Computed values

According to TPSS, Pb incorporated on the Ag sublattice in tetragonal silver indium sulfide (substituted fraction x = 1/8) (remark: doubtful: it includes the strain energy of another functional's geometry) has a substitution energy E_sub of 0.56 eV.

According to MACE-MPA-0 (machine-learned potential), Br incorporated on the Se sublattice (next to 3 Ga) in Ga1 In3 Se2 Te2 [P3m1] (substituted fraction x = 1/8) (remark: doubtful: it includes the strain energy of another functional's geometry) has a substitution energy E_sub of -0.27 eV.

At the PBEsol level, Sn incorporated on the As sublattice in Al1 As1 Ga2 P2 [P3m1] (substituted fraction x = 1/4) shows a substitution energy E_sub of 2.12 eV.

At the SevenNet-0 (machine-learned potential) level, Ti incorporated on the Ga sublattice (site 1 of 5) in Al1 As6 Ga5 [P3m1] (substituted fraction x = 1/15) shows a substitution energy E_sub of -0.18 eV.

At the PBE level, Cu incorporated on the Ni sublattice (site 3 of 3) in Ni3 Pd1 Si4 [Pm] (substituted fraction x = 1/12) (remark: doubtful: it includes the strain energy of another functional's geometry) shows a substitution energy E_sub of 1.22 eV.

According to MACE-MPA-0 (machine-learned potential), B incorporated on the Si sublattice in Cu1 Ga2 N4 Si1 [P-6m2] (substituted fraction x = 1/4) has a substitution energy E_sub of 3.30 eV.

At the PBE level, Pb incorporated on the Al sublattice in A15 V3Al (substituted fraction x = 1/8) shows a substitution energy E_sub of 1.30 eV.

According to PET-OMAD-S (machine-learned potential), As incorporated on the Si sublattice (site 3 of 3) in Ge5 Si3 [P1] (substituted fraction x = 1/12) has a substitution energy E_sub of 0.40 eV.

At the PET-OMat-S (machine-learned potential) level, P substituting for Si in 3C-SiC [F-43m] (1 in 16) shows a substitution energy E_sub of 0.69 eV.

According to vdW-DF-cx, Sb incorporated on the Te sublattice in Hf3 S1 Se4 Te1 [P3m1] (substituted fraction x = 1/4) (remark: doubtful: it includes the strain energy of another functional's geometry) has a substitution energy E_sub of 1.28 eV.

According to PBE, Al incorporated on the Ge sublattice (site 1 of 9) in Ge3 Si1 [P1] (substituted fraction x = 1/27) (remark: doubtful: it includes the strain energy of another functional's geometry) has a substitution energy E_sub of 0.30 eV.

According to PBEsol, B substituting for N (next to 6 W) in W3MoN4 [Cm] (1 in 12) (remark: doubtful: it includes the strain energy of another functional's geometry) has a substitution energy E_sub of -0.87 eV.

At the r²SCAN+D3(BJ) level, Sn incorporated on the Al sublattice (next to 2 As and 2 P) in Al4 As3 P1 [Amm2] (substituted fraction x = 1/32) (remark: doubtful) shows a substitution energy E_sub of 2.07 eV.

At the PET-OMat-S+D3(BJ) (machine-learned potential) level, Si incorporated on the Al sublattice in Al1 Cu2 Ga1 S4 [I-4] (substituted fraction x = 1/4) shows a substitution energy E_sub of 2.14 eV.

At the PBE level, Bi incorporated on the Cd sublattice (site 2 of 2) in Cd2 O8 S1 Se1 [Pm] (substituted fraction x = 1/4) (remark: doubtful) shows a substitution energy E_sub of 1.19 eV.

According to MACE-MPA-0 (machine-learned potential), a substitutional Te atom in A7 antimony (substituted fraction x = 1/32) has a substitution energy E_sub of -0.01 eV.

At the PBEsol level, As substituting for Te (site 5 of 6) in a sheet of InSb3Te6 (1 in 12) shows a substitution energy E_sub of 0.73 eV.

At the r2SCAN level, C substituting for Ge (site 1 of 4) in SnSi3Ge4 [P1] (1 in 16) shows a substitution energy E_sub of 1.97 eV.

At the LDA level, Al substituting for Ti in rutile TiO2 [P42/mnm] (under +1.2% of biaxial strain in the (001) plane, 1 in 8) shows a substitution energy E_sub of 2.70 eV.

At the r²SCAN+rVV10 level, vanadium incorporated on the W sublattice in hexagonal tungsten disilicide (substituted fraction x = 1/9) (remark: doubtful) shows a substitution energy E_sub of -0.95 eV.

At the SevenNet-0 (machine-learned potential) level, C incorporated on the N sublattice (next to 3 Mg and 2 Sn) in magnesium tin nitride (MgSnN2) [P-6m2] (substituted fraction x = 1/16) shows a substitution energy E_sub of 2.88 eV.

According to MACE-MPA-0 (machine-learned potential), S substituting for N in NaLiAsPN4 [I-4] (1 in 16) has a substitution energy E_sub of 1.14 eV.

At the r2SCAN level, O incorporated on the N sublattice (next to 4 Hf and 2 Zr) in Hf1 N2 Zr1 [Pmma] (substituted fraction x = 1/16) (remark: doubtful: it includes the strain energy of another functional's geometry) shows a substitution energy E_sub of -1.55 eV.

At the PBEsol level, Sb incorporated on the Si sublattice in nickel disilicide (NiSi2) [Fm-3m] (substituted fraction x = 1/16) (remark: doubtful: it includes the strain energy of another functional's geometry) shows a substitution energy E_sub of 1.83 eV.